Simulation summary

Q: What does HSE06-D3(BJ)//r2SCAN+rVV10 give for the etch step (*Ge)(*GeH)(*Si)Si(OH) + HF(g) + H2O(g) → (*Ge)(*GeH)SiF(OH) + *SiH + H2O(g) (HF breaking the Si-Si back bond, with H2O as the proton's relay) on Si₀.₅Ge₀.₅(100) surface with OH on the Si atom and H on the Ge atom of every dimer, on alternating sides of the dimer row (silicon atom with starting bonds of 1.66 Å to oxygen, 2.36 Å to silicon and 2.40 and 2.47 Å to germanium, losing the 2.36 Å bond, 1.22 nm² simulation cell) (remark: its k-points omit Γ, so the gap may be too wide; one random arrangement of the alloy)?
A: The theoretical initial thin-slab band gap including surface states is 1.89 eV, the slab valence band maximum (VBM) including surface states, relative to vacuum, before reaction is -4.99 eV and the lowest unoccupied level of the slab relative to the vacuum level before reaction is -3.10 eV.

Task: estimate the HSE06-D3(BJ)//r2SCAN+rVV10 result for the reaction GaH(g) → GaH* (adsorption of a growth species) on clean GaN(11-20) (1.14 nm² cell) (remark: its k-points omit Γ, so the gap may be too wide).
Answer: theoretical gap of the thin slab with its surface states (before adsorption) 3.96 eV, highest occupied level of the slab (before adsorption, relative to vacuum) -6.64 eV, lowest unoccupied level of the slab (before adsorption, relative to vacuum) -2.68 eV, theoretical gap of the thin slab with its surface states (with the molecule adsorbed) 3.03 eV, highest occupied level of the slab (with the molecule adsorbed, relative to vacuum) -5.97 eV and lowest unoccupied level of the slab (with the molecule adsorbed, relative to vacuum) -2.94 eV